First-principles data

With DFT (PBE), we obtain for ordered In₀.₅Ga₀.₅N in Cm, monoclinic (uniaxial strain ε = +1.5% along [010]) an average electron effective mass of 0.05 mₑ.
Calculations on Cd₆S₃Se₂Te in Cm, monoclinic with DFT (PBE) yield an average electron effective mass of 0.08 mₑ.
Calculations on spinel CdIn₂O₄ with DFT (PBE) yield an average electron effective mass of 0.15 mₑ.
With GFN1-xTB (tight binding), we obtain for ordered W₀.₇₅Mo₀.₂₅S₂ in Imm2, orthorhombic (remark: doubtful) an average electron effective mass of 0.88 mₑ.
Calculations on beta-GaSe in P63/mmc (-2.4% biaxial strain in the (0001) plane) with PBEsol+D3(BJ) yield an average electron effective mass of 0.34 mₑ. Measurements on unstrained GaSe (hexagonal, P63/mmc) find an electron mass of 1.6 m_e (along c).
Calculations on ordered Mg₀.₂Zn₀.₈O in R3m, rhombohedral (at p = 20 GPa) with r2SCAN meta-GGA yield an average electron effective mass of 0.25 mₑ.
Calculations on InAl4Sb5 in R3m with r2SCAN+rVV10 (remark: doubtful) yield an average electron effective mass of 0.30 mₑ.
With TPSS, we obtain for KNiPS₄ in P4₂/mnm, tetragonal (ε_biax = +3% in the (001) plane, all other strains zero) an average electron effective mass of 1.37 mₑ.
Calculations on B8 MgTe with BLYP yield an average electron effective mass of 0.27 mₑ.
With DFT (PBEsol), we obtain for HfSnO₄ in P4/nbm, tetragonal an average electron effective mass of 0.39 mₑ.
With RPBE, we obtain for ScAlN2 in Cm an average electron effective mass of 0.61 mₑ.
With DFT (PBEsol), we obtain for Mg₃VN₃ in Cmcm, orthorhombic an average electron effective mass of 0.18 mₑ.
Calculations on ordered Hf₀.₇₅Zr₀.₂₅O₂ in Amm2, orthorhombic (uniaxial strain ε = -0.8% along [100]) with DFT (PBE) yield an average electron effective mass of 0.87 mₑ.
With DFT (PBEsol), we obtain for Cs2HfCl3I3 in R3m (remark: doubtful) an average electron effective mass of 1.44 mₑ.
Calculations on Cu2InScO4 in P2/m (on the lattice of Cu2InAlO4) with revTPSS yield an average electron effective mass of 0.63 mₑ.
With DFT (PBEsol), we obtain for Si2GeO6 in C222 (-1.6% biaxial strain in the (001) plane) an average electron effective mass of 0.54 mₑ.
With r2SCAN meta-GGA, we obtain for Li₂TaNbO₆ in R3, rhombohedral (at p = 3 GPa) (remark: doubtful: the result may have an error that comes from the set-up or the analysis) an average electron effective mass of 1.37 mₑ.
With r2SCAN meta-GGA, we obtain for ordered Ba₀.₅Ca₀.₅F₂ in P4/mmm, tetragonal an average electron effective mass of 0.66 mₑ.
Calculations on Mg₂TiSiO₆ in R3, rhombohedral (uniaxial strain ε = -3% along [11̄00]) with DFT-LDA yield an average electron effective mass of 2.13 mₑ.
Calculations on a free-standing 2D crystal of SnS₂ with r2SCAN meta-GGA yield an average electron effective mass of 0.40 mₑ.
With SCAN, we obtain for AlBN₂ in R3m, rhombohedral (uniaxial strain ε = +1% along [0001]) an average electron effective mass of 0.42 mₑ.
With DFT (PBE), we obtain for Cd2SnGeO6 in R3 (+2.4% biaxial strain in the (0001) plane) an average electron effective mass of 0.14 mₑ.
With SCAN, we obtain for trigonal Li₂ZrF₆ (remark: doubtful) an average electron effective mass of 4.49 mₑ.
With DFT (PBEsol), we obtain for Zr₂SiGeO₈ in Pmmm, orthorhombic (-1% isotropic strain within the (010) plane) an average electron effective mass of 0.47 mₑ.